Formula; Space group; System; Functional; Remark; Result
(110)-oriented tetragonal MgGa₂SnN₄ surface; I4̄2m, no. 121; -; r2SCAN+rVV10; from the mean of two faces 1.2 eV apart; "semilocal electron affinity 4.18 eV; semilocal ionisation energy 5.83 eV"
orthorhombic RbCuO₂; Cmcm, no. 63; -; DFT (r2SCAN); -; calculated band gap 1.32 eV
trigonal Bi₂Ge₂S₅; P3̄m1, no. 164; -; HSE06+D3; -; formation energy -0.29 eV/atom
orthorhombic Ti₃ZnO; Cmcm, no. 63; -; DFT (r2SCAN); -; calculated band gap 0.00 eV
rhombohedral TaGe₃₈Sb₇I₈; R3, no. 146; -; HSEsol; -; volume 23.4 Å³/atom
rhombohedral CaMgTi₂O₆; R3, no. 146; Znᵢ; r2SCAN, against HSE06's band edges; -; "defect's donor level, below the conduction-band bottom 0.97 eV; defect's deepest level, from the nearer band edge 1.16 eV"
monoclinic Ti₂Si₂O₇; C2/m, no. 12; -; hybrid DFT (HSE06); -; magnetic moment 0.00 μB/atom
trigonal GeTe₂; P3̄m1, no. 164; -; vdW-DF3-opt2; -; magnetic moment 0.00 μB/atom